Calculated properties

crystal  space group  functional  remark  result
Rb<sub>3</sub>Mn<sub>2</sub>GeBr<sub>9</sub>  P-3m1  r2SCAN+U+rVV10  -  mean electron mass 0.38 m_e
SrMgAgSn2  I-4m2  DFT-r2SCAN  -  quadrupole coupling size (Mg) 3.91 MHz; highest NQR line (Mg) 1.17 MHz; field gradient Vzz (Ag) -2.84 ×10²¹ V/m²; field gradient's asymmetry (Ag) 0.00; field gradient Vzz (Sn) -10.7 ×10²¹ V/m²; field gradient's asymmetry (Sn) 0.80
potassium manganese neptunium selenide K<sub>2</sub>MnNp<sub>2</sub>Se<sub>6</sub>  C2/m  r2SCAN+rVV10  -  mean Bader charge (K) 0.81 e; mean Bader charge (Mn) 1.20 e; mean Bader charge (Np) 1.92 e; mean Bader charge (Se) -1.11 e
Ta4NbRu3  P4/mmm  DFT-r2SCAN  -  states at Fermi level with spin-orbit coupling 0.51 per eV per atom; cohesive energy with spin-orbit coupling 7.22 eV/atom
KLiSeCl<sub>6</sub>  P312  r2SCAN+rVV10  -  nearest neighbours (Se–Cl) 2.42 Å; nearest neighbours (Li–Cl) 2.52 Å; nearest neighbours (K–Cl) 3.08 Å
K<sub>2</sub>TeF<sub>6</sub>  P31c  DFT-r2SCAN  -  hole mass (in the ab plane) 16 m_e; hole mass (along c) 12 m_e
CuAuZn<sub>3</sub> intermetallic  Cmcm  DFT-r2SCAN  -  unscreened plasma energy of free electrons 8.21 eV; least unscreened plasma energy over polarisations 8.05 eV; lowest plasmon 11.59 eV; plasmonic quality −ε1/ε2 at 633 nm 1.1; sunlight absorbed by an opaque piece 20 %; daylight through a 10 nm film 24 %
sodium thallium lead chloride Na<sub>3</sub>Tl<sub>3</sub>PbCl<sub>8</sub>  R-3m  DFT-HSE06  -  calculated least direct gap 4.30 eV; calculated band gap with spin-orbit coupling 3.66 eV; calculated least direct gap with spin-orbit coupling 4.13 eV
titanium nickel nitride Ti<sub>4</sub>NiN<sub>2</sub>  Cmcm  DFT-r2SCAN  metallic, and in good metals electrons carry most of the heat  bulk over shear modulus 1.65; longitudinal sound speed 8.37 km/s; transverse sound speed 4.84 km/s; mean sound speed 5.37 km/s; Debye temperature 703 K; minimum lattice thermal conductivity 1.9 W/(m K)
Y<sub>2</sub>Pt<sub>4</sub>ZnAl<sub>3</sub> intermetallic  P-4m2  DFT-r2SCAN  -  unscreened plasma energy of free electrons 4.47 eV; least unscreened plasma energy over polarisations 3.40 eV; lowest plasmon 14.21 eV; plasmonic quality −ε1/ε2 at 633 nm 0.57; sunlight absorbed by an opaque piece 37 %; daylight through a 10 nm film 37 %
AgGaSn intermetallic  Cm  DFT-HSE06  -  calculated band gap 0.00 eV
CeBC  P2<sub>1</sub>2<sub>1</sub>2<sub>1</sub>  DFT-r2SCAN  -  energy of formation -0.49 eV/atom
barium hafnium sulfide BaHfS<sub>3</sub>  P4/mbm  DFT-r2SCAN  -  electron density of states mass 0.77 m_e; effective density of conduction states at 300 K 1.7e+19 per cm³; distance to the next conduction band 0.00 eV; hole mass 0.81 m_e; hole density of states mass 1.6 m_e; effective density of valence states at 300 K 5e+19 per cm³
In5Te6  C2/m  r2SCAN+rVV10  -  states at the Fermi level 0.25 per eV per atom
Mn2TeO6  Pbcm  r2SCAN+U  -  mean electron mass 1.50 m_e
cesium sodium neptunium bromide CsNaNpBr<sub>6</sub>  P-31c  r2SCAN+rVV10  -  site moments (Np) 2.97 μB
Cs<sub>3</sub>Eu<sub>2</sub>I<sub>2</sub>Br<sub>5</sub>  I4/mmm  r2SCAN+rVV10  -  net moment 1.17 μB/atom
titanium manganese silicide Ti<sub>4</sub>Mn<sub>2</sub>Si<sub>5</sub>  Ibam  DFT-r2SCAN  -  energy of formation -0.67 eV/atom
MgPd<sub>5</sub>In<sub>4</sub> intermetallic  P4/mmm  DFT-r2SCAN  -  plasma frequency 7.14 eV; rms Fermi velocity 10.0 ×10⁵ m/s; resistivity times mean free path 9.88 ×10⁻¹⁶ Ω m²; lowest plasma frequency 6.46 eV; highest plasma frequency 7.46 eV; resistivity times mean free path along best axis 8.97 ×10⁻¹⁶ Ω m²
zirconium niobium boride ZrNbB<sub>4</sub>  P6/mmm  DFT-r2SCAN  -  resistivity times mean free path along worst axis 10.6 ×10⁻¹⁶ Ω m²
Ba<sub>2</sub>PtBi<sub>2</sub> intermetallic  C2/m  r2SCAN+rVV10  -  resistivity times mean free path along worst axis 113 ×10⁻¹⁶ Ω m²
YbP<sub>2</sub>N<sub>4</sub>  Cc  r2SCAN shifted to the HSE06 gap with spin–orbit coupling  -  refractive index at long wavelengths 2.23; electronic permittivity 4.98; refractive index at 589 nm 2.41; birefringence at long wavelengths 0.110; birefringence at 589 nm 0.130; onset of direct absorption at 1 per μm 2.56 eV
C<sub>12</sub>H<sub>11</sub>NO<sub>3</sub>  P-1  r2SCAN with spin–orbit coupling  -  valence spin splitting 0.00 meV; valence spin splitting coefficient α 0.00 eV Å; conduction spin splitting 0.00 meV; conduction spin splitting coefficient α 0.00 eV Å
LaFe<sub>2</sub>Al<sub>9</sub> intermetallic  P6/mmm  DFT-r2SCAN  -  states at the Fermi level per eV per atom of its element (La 5d) 0.40; states at the Fermi level per eV per atom of its element (La 4f) 0.089; states at the Fermi level per eV per atom of its element (Fe 3d) 0.80; states at the Fermi level per eV per atom of its element (Al 3p) 0.16
La2Pt6P3  I41/amd  DFT-r2SCAN  -  nearest neighbours (Pt–P) 2.36 Å; nearest neighbours (La–P) 3.10 Å
SrCrRhP2  I-4m2  DFT-r2SCAN  -  shear modulus 43.0 GPa; Young's modulus 110 GPa; Poisson ratio 0.28; density 5.46 g/cm³; hydrostatic bulk modulus 77.6 GPa; universal anisotropy index 1.1
ScRu3C  Pm-3m  DFT-r2SCAN  -  colour CIELAB (L*) 75; colour CIELAB (a*) 0.00; colour CIELAB (b*) -7; colour CIELAB (C*) 7
La<sub>5</sub>Ga<sub>2</sub>Sn<sub>5</sub> intermetallic  C2/m  DFT-r2SCAN  -  reflectance (450 nm) 48 %; reflectance (550 nm) 50 %; reflectance (633 nm) 52 %; reflectance (650 nm) 52 %
La<sub>3</sub>AtO<sub>7</sub>  Cmcm  DFT-r2SCAN  -  calculated band gap 2.31 eV
PbZn<sub>2</sub>(BO<sub>3</sub>)<sub>2</sub>  Pccn  DFT-HSE06  -  calculated band gap 5.07 eV
barium lanthanum copper oxide Ba<sub>3</sub>La<sub>3</sub>Cu<sub>6</sub>O<sub>14</sub>  Fmm2  DFT-HSE06  -  sizes of the largest moments within atomic spheres (Cu) 0.68 μB
Y<sub>4</sub>GeAs<sub>2</sub>  I-42d  DFT-r2SCAN  -  shear modulus 37.4 GPa; Young's modulus 96.5 GPa; Poisson ratio 0.29; density 5.70 g/cm³; hydrostatic bulk modulus 76.4 GPa; universal anisotropy index 0.27